DFT results

At the r2SCAN meta-GGA level, GaSbO3 [Pnma] (element: Sb) shows a range of the isomer shifts of ¹²¹Sb's sites of 0.00 mm/s and a quadrupole coupling of ¹²¹Sb of 13.40 mm/s.